amorphous-phase Ga<sub>2</sub>O<sub>3</sub>, Ga atom (bonded to 5 O; 2.42 Å from the defect) at an O vacancy holding two H (charge +2; as one H on metal and a hydroxyl; the missing O was bonded to 3 Ga; nearest metals Ga at 1.7 Å, Ga at 2.1 Å, Ga at 2.9 Å, Ga at 3.3 Å and Ga at 3.4 Å) by DFT (r2SCAN) (remark: such values missed their lab check; a learned potential made the glass) => ⁷¹Ga quadrupolar coupling constant C_Q 15.4 MHz, EFG asymmetry parameter η 0.20
non-crystalline In-Ga oxide of metal composition In:Ga = 1:2, Ga atom (bonded to 4 O; 2.33 Å from the defect) at interstitial H (charge +1; as a hydroxyl; nearest metals Ga at 2.3 Å, Ga at 2.7 Å, In at 2.7 Å, Ga at 2.8 Å and Ga at 2.9 Å) by DFT (r2SCAN) (remark: such values missed their lab check; a learned potential made the glass; includes a lasting rearrangement of the glass) => ⁷¹Ga quadrupolar coupling constant C_Q 17.6 MHz, EFG asymmetry parameter η 0.68
amorphous 1:4:1 indium-gallium-zinc oxide, Ga atom (bonded to 4 O; 3.61 Å from the defect) at an O vacancy (charge +2; the missing O was bonded to 1 In and 2 Ga; nearest metals Ga at 2.1 Å, In at 2.1 Å, Ga at 2.6 Å, Ga at 3.0 Å and In at 3.5 Å) by LAK on r2SCAN geometries (remark: such values missed their lab check; a learned potential made the glass) => ⁷¹Ga quadrupolar coupling constant C_Q 17.3 MHz
amorphous Ga-Zn oxide (Ga:Zn = 5:1), Ga atom (bonded to 4 O at 1.80 to 1.87 Å), defect-free, quenched sample 6 by DFT (r2SCAN) (remark: such values missed their lab check; a learned potential made the glass) => ⁷¹Ga quadrupolar coupling constant C_Q -15.7 MHz, EFG asymmetry parameter η 0.84
non-crystalline In-Ga oxide of metal composition In:Ga = 1:5, Ga atom (bonded to 6 O; 3.16 Å from the defect) at interstitial H (charge -1; as H on metal; nearest metals Ga at 1.5 Å, In at 2.2 Å, Ga at 2.7 Å, Ga at 3.1 Å and Ga at 3.2 Å) by HSE06 on r2SCAN geometries (remark: such values missed their lab check; a learned potential made the glass; usually not the lowest form at this charge) => ⁷¹Ga quadrupolar coupling constant C_Q -14.9 MHz
non-crystalline Ga-Zn oxide of metal composition Ga:Zn = 1:5, Ga atom (bonded to 4 O at 1.82 to 1.92 Å), melt-quench model no. 7, without defects by HSE06 on r2SCAN geometries (remark: such values missed their lab check; a learned potential made the glass) => ⁷¹Ga quadrupolar coupling constant C_Q 29.6 MHz
amorphous In-Ga-Zn oxide (In:Ga:Zn = 2:3:1), Ga atom (bonded to 5 O; 3.64 Å from the defect) at an O vacancy (charge 0; the missing O was bonded to 1 In, 2 Ga and 1 Zn; nearest metals In at 1.6 Å, Ga at 1.7 Å, Ga at 2.3 Å, Zn at 2.8 Å and Ga at 3.4 Å) by LAK on r2SCAN geometries (remark: such values missed their lab check; a learned potential made the glass) => ⁷¹Ga quadrupolar coupling constant C_Q 9.5 MHz
amorphous 3:2:1 indium-gallium-zinc oxide, Ga atom (bonded to 4 O; 3.30 Å from the defect) at interstitial H (charge -1; as H on metal; nearest metals Ga at 1.7 Å, In at 2.1 Å, In at 2.1 Å, In at 2.9 Å and Ga at 3.2 Å) by HSE06 on r2SCAN geometries (remark: such values missed their lab check; a learned potential made the glass; usually not the lowest form at this charge) => ⁷¹Ga quadrupolar coupling constant C_Q 18.6 MHz
non-crystalline Ga-Zn oxide of metal composition Ga:Zn = 2:1, Ga atom (bonded to 4 O; 3.89 Å from the defect) at interstitial H (charge -1; as a hydroxyl; nearest metals Ga at 2.3 Å, Zn at 2.4 Å, Ga at 2.5 Å, Ga at 2.5 Å and Zn at 2.7 Å) by DFT (r2SCAN) (remark: such values missed their lab check; a learned potential made the glass; metals trap two of the electrons; includes a lasting rearrangement of the glass) => ⁷¹Ga quadrupolar coupling constant C_Q -20.6 MHz, EFG asymmetry parameter η 0.63
non-crystalline In-Ga oxide of metal composition In:Ga = 2:1, Ga atom (bonded to 5 O; 3.99 Å from the defect) at interstitial H (charge +1; as a hydroxyl; nearest metals In at 2.6 Å, In at 2.6 Å, In at 2.8 Å, Ga at 2.8 Å and Ga at 3.0 Å) by HSE06 on r2SCAN geometries (remark: such values missed their lab check; a learned potential made the glass; the sign means little, as η is near 1) => ⁷¹Ga quadrupolar coupling constant C_Q 12.1 MHz
non-crystalline Ga-Zn oxide of metal composition Ga:Zn = 1:1, Ga atom (bonded to 4 O; 2.22 Å from the defect) at an O vacancy (charge +2; the missing O was bonded to 2 Ga and 1 Zn; nearest metals Zn at 2.0 Å, Ga at 2.2 Å, Ga at 2.9 Å, Zn at 3.3 Å and Ga at 3.5 Å) by DFT (r2SCAN) (remark: such values missed their lab check; a learned potential made the glass) => ⁷¹Ga quadrupolar coupling constant C_Q 26.1 MHz, EFG asymmetry parameter η 0.43
amorphous 1:2:1 indium-gallium-zinc oxide, Ga atom (bonded to 5 O at 1.86 to 2.03 Å), melt-quench model no. 7, without defects by DFT (r2SCAN) (remark: such values missed their lab check; a learned potential made the glass) => ⁷¹Ga quadrupolar coupling constant C_Q -15.0 MHz, EFG asymmetry parameter η 0.13